When Li3MgTaO5 in Cm is calculated with DFT (r2SCAN), the volume is 9.3 Å³ per atom.
When intermetallic Dy2Pd3Ga5 in #72 is calculated with DFT (r2SCAN), the crystallographic density Dx is 9.10 g/cm3, the formation energy ΔEcp relative to the most competing phases is 1 meV atom⁻¹ and the D(EF) is 0.44 per eV per atom.
We ran DFT (r2SCAN) on the lithium calcium hafnium nitride Li2Ca4Hf9N14 in #164 and found that its magnetic moment per atom is 0.00 μ_B/atom.
We ran DFT (r2SCAN) on the strontium lead sulfide Sr3PbS4 in #221 and found that its enthalpy of formation is -2.02 eV/atom.
When ThOTe in P4/nmm is calculated with DFT (r2SCAN), the enthalpy of formation is -2.90 eV/atom.
We ran r2SCAN+rVV10 on ZnP5S3 in #2 and found that its volume is 20.6 Å³ per atom.
We ran hybrid DFT (HSE06) on Ga3AsS3 in Pc and found that its calculated Eg is 2.65 eV.
We ran DFT-PBEsol on intermetallic Li2PtAl in #216 and found that its 300 K resistivity of 8-nm-wide square nanowires calculated with spin-orbit interaction is 20.7 μΩ·cm.
We ran PBEsol, Reuss's bound at 300 K on Zr3Nb6Ge2C7 in #166 and found that its PBEsol-calculated K_Reuss at room temperature is 224.5 GPa.
When HfClF3 in Cmcm is calculated with r2SCAN+rVV10, the minimum optical vibrational frequency is -63 cm⁻¹ and the highest optical phonon frequency for q → 0 including the nonanalytic term is 580 cm⁻¹.
When the lithium yttrium sulfide LiYS2 in #166 is calculated with DFT (r2SCAN), the electron density-of-states effective mass is 1.25 m_0, the minimum directional electron effective mass is 0.46 m_0, the electron effective mass in the heaviest direction is 0.57 m_0, the interband spacing to the next-higher band at the electron band edge is 3.31 eV, the hole density-of-states effective mass is 2.71 m_0 and the effective hole mass mh* along the direction of smallest mass is 0.45 m_0.
We ran time-dependent LDA on BaCl3 in P21/m and found that its main EELS peak energy (TDDFT) is 23.2 eV.
We ran r2SCAN+rVV10 on the thallium sulfide Tl2S in #157 and found that its crystallographic density Dx is 8.43 g/cm3, its formation energy ΔEcp relative to the most competing phases is -84 meV atom⁻¹ and its atomisation energy per atom is 3.01 eV/atom. Experimentally, Tl2S (R-3) has a cohesive energy of 2.52 eV per atom (heats of formation). Experimentally, Tl2S (carlinite, R-3) has a density of 8.39 g/cm³ (single crystal).
We ran DFT (r2SCAN) on the beryllium tungsten nitride Be3WN4 in #215 (temperature: 300) and found that its largest principal value of the r2SCAN BTE lattice thermal conductivity tensor at room temperature is 54.88 W/mK, its average lattice thermal conductivity κL at room temperature without isotope scattering (Boltzmann transport equation, r2SCAN) is 56.26 W/mK, its fractional four-phonon contribution to the inverse lifetime of heat-carrying phonons at room temperature from Boltzmann transport theory at the r2SCAN level is 3 % and its Λ at κ_cum/κL = 0.5 (r2SCAN phonon BTE, 300 K) is 152.0 nm.
When NaCl-type ScO is calculated with DFT-PBEsol, the logarithmic average phonon frequency ω_log is 24.0 meV, the intrinsic London penetration depth is 36 nm, the clean-limit coherence length is 27 nm, the superconducting gap variation over the Fermi surface is 61 % and the electron–phonon coupling constant times mean square phonon energy is 968 meV².
When Lu3Ir2Ge3 in Cmcm is calculated with DFT (r2SCAN), the spectral bandwidth of optical hyperbolicity is 0.00 eV, the chroma C* is 6, the lightness in CIE L*a*b* colour space is 71, the CIE a* is 6, the b* is 1 and the minimum plasma frequency over polarization directions is 2.45 eV.
We ran r2SCAN, of the electrons alone, at long wavelengths on the potassium lead oxide K2Pb2O3 in #166 and found that its RI is 2.111 and its n_max − n_min is 0.156.
When Ge2SiSe4 in Pc is calculated with DFT (r2SCAN), the electron density-of-states effective mass is 1.58 m_0, the minimum directional electron effective mass is 0.61 m_0, the electron effective mass in the heaviest direction is 1.62 m_0, the interband spacing to the next-higher band at the electron band edge is 0.60 eV, the hole density-of-states effective mass is 1.61 m_0 and the effective hole mass mh* along the direction of smallest mass is 0.21 m_0.
We ran hybrid DFT (HSE06) on MoO3·2H2O in #4 and found that its calculated Eg is 3.54 eV.
When Ra2H3Br in #164 is calculated with hybrid DFT (HSE06), the calculated Eg is 3.40 eV.
When NaOCN in #160 is calculated with DFT (r2SCAN), the crystallographic density Dx is 1.94 g/cm3, the formation energy ΔEcp relative to the most competing phases is 22 meV atom⁻¹ and the atomisation energy per atom is 5.12 eV/atom. In the lab, it shows a density of 1.937 g/cm³ (F5_1 type).
We ran the Wannier-Mott model (on r2SCAN's masses and permittivity) on the bismuth bromide BiBr3 in #63 and found that its exciton Bohr radius (Wannier-Mott model) is 10.6 Å and its Wannier-Mott exciton binding energy is 0.108 eV.
We ran r2SCAN+rVV10 on NbSeS3 in #2 and found that its volume is 22.5 Å³ per atom.
When wurtzite CdSe in #186 (temperature: 300, grain: 50) is calculated with Boltzmann equation in PET-MAD, on a structure that the potential relaxed and DFT didn't, the direction-averaged lattice thermal conductivity at room temperature from the phonon BTE with a machine-learning interatomic potential is 6.91 W/mK, the lattice thermal conductivity along the most conductive direction at room temperature from the Boltzmann transport equation with a machine-learned potential is 7.56 W/mK, the smallest principal value of the MLIP-based BTE lattice thermal conductivity tensor at room temperature is 6.59 W/mK, the κph anisotropy ratio (max/min, 300 K, MLFF + BTE) is 1.15, the isotopically pure mean κL at room temperature (MLIP, BTE) is 7.05 W/mK and the average phonon linewidth as a percentage of frequency at room temperature from a BTE calculation with a machine learning potential (MLP) is 3.3 %. Measurements on it find a thermal conductivity of 9 W/(m K) (300 K, approximate).